Calculated properties

Crystal	System	Functional	Remark	Nuclear quadrupole coupling constant C_Q of ¹⁷O [MHz]	Quadrupole asymmetry parameter η
low-density a-InGaZnO4 (ρ = 5.53 g/cm³)	O atom (bonded to 2 In and 2 Zn at 1.98 to 2.19 Å), quenched structure 1, no defects	r²SCAN	such values missed their lab check; a learned potential made the glass	-3.99	0.29